1. Rb₁₀Se₄S (No. 87): r2SCAN+rVV10 B/G ratio 2.52, longitudinal elastic wave velocity (v_l) 2.83 km s⁻¹, shear wave velocity 1.44 km s⁻¹, mean acoustic wave velocity 1.62 km s⁻¹, Θ_D 139 K, minimum lattice thermal conductivity 0.27 W/m-K
2. Ta₄C₂N (No. 166): r2SCAN (remark: metallic, and in good metals electrons carry most of the heat) B/G ratio 1.76, longitudinal elastic wave velocity (v_l) 5.92 km s⁻¹, shear wave velocity 3.37 km s⁻¹, mean acoustic wave velocity 3.74 km s⁻¹, Θ_D 484 K, minimum lattice thermal conductivity 1.3 W/m-K